Computed values

Ca2IrRhZn4 (space group Amm2) by HSEsol+SOC (remark: doubtful: the cell and its end members may not have kept one structure) -> CaRhZn₂–CaIrZn₂ mixing energy (Cmcm endmembers as reference) -2.363 meV atom⁻¹